r²SCAN predicts that La6YRh4 in P1 has a D(E_F) of 0.82 per eV per atom.
r²SCAN gives tetragonal Al3 Ir1 Rh2 in P4/mmm, no. 123 a D(E_F) of 0.21 per eV per atom.
r2SCAN+rVV10 predicts that rhombohedral Ag3 Se8 Sn1 Y3 in R-3m, no. 166 has a D(E_F) of 0.048 per eV per atom.
r²SCAN gives tetragonal Ca1 Ge4 Mn4 Y1 in P4/mmm, no. 123 a D(E_F) of 0.28 per eV per atom.